Q: What does MACE-MPA-0 (machine-learned potential) give for orthorhombic TaAuS₃ (Cmcm, No. 63)?
A: The elastic-constant Debye temperature TD is 237.2 K.

Task: estimate the PET-OMat-S (machine-learned potential) result for monoclinic Zn₄AgAuCu (P2/m, No. 10).
Answer: elastic-constant Debye temperature TD 212.7 K

Q: What does PET-OMat-S (machine-learned potential) give for orthorhombic AgRu₃Ti₄ (Fmmm, No. 69)?
A: The elastic-constant Debye temperature TD is 390.1 K.

Q: What does MACE-MPA-0 (machine-learned potential) give for rhombohedral CoCrLiIO₆ (R3, No. 146) (remark: doubtful: it relaxed to a cell whose proportions differ from the given one's by over 8%)?
A: The elastic-constant Debye temperature TD is 402.2 K.

Task: estimate the DFT-PBEsol result for orthorhombic NiPt₂Ta (Pmmn, No. 59).
Answer: elastic-constant Debye temperature TD 330.0 K

Q: What does DFT-PBEsol give for orthorhombic AlGa₄PSb₄ (Imm2, No. 44)?
A: The elastic-constant Debye temperature TD is 282.0 K.

Task: estimate the DFT (r2SCAN) result for orthorhombic Rb₃CsBr₄F₄ (Amm2, No. 38).
Answer: elastic-constant Debye temperature TD 159.6 K

Task: estimate the DFT (r2SCAN) result for monoclinic Al₃PAs₂ (C2/m, No. 12).
Answer: elastic-constant Debye temperature TD 435.9 K

Q: What does DFT-PBEsol give for tetragonal Ni₂PtRu (I4̄m2, No. 119)?
A: The elastic-constant Debye temperature TD is 427.8 K.

Q: What does DFT (r2SCAN) give for Y4Au4Si3Ge (Cm)?
A: The elastic-constant Debye temperature TD is 286.2 K.

Task: estimate the DFT-PBEsol result for orthorhombic Ti₂HfSe (Cmcm, No. 63).
Answer: elastic-constant Debye temperature TD 377.4 K

Task: estimate the DFT (r2SCAN) result for orthorhombic CuPd₄ (Fmmm, No. 69).
Answer: elastic-constant Debye temperature TD 274.4 K

Task: estimate the DFT-PBEsol result for rhombohedral RhLa₂ (R3̄m, No. 166) (remark: doubtful: it relaxed to a cell whose proportions differ from the given one's by over 8%).
Answer: elastic-constant Debye temperature TD 145.2 K

Task: estimate the DFT-PBEsol result for orthorhombic CoZr₄ (Ibam, No. 72).
Answer: elastic-constant Debye temperature TD 203.2 K

Task: estimate the DFT (r2SCAN) result for Hf3TaSiC (Aem2).
Answer: elastic-constant Debye temperature TD 401.7 K

Task: estimate the MACE-MPA-0 (machine-learned potential) result for orthorhombic MgCo₂Sc (Cmcm, No. 63).
Answer: elastic-constant Debye temperature TD 409.0 K